Computed values

Y2ScGaO6 (R-3); PBEsol (remark: doubtful); hole mass (harmonic mean over directions): 1.463 m_e
tetragonal strontium copper oxide Sr4CuO5 (I4/m); MACE-MPA-0 (machine-learned potential); volume: 16 Å³ per atom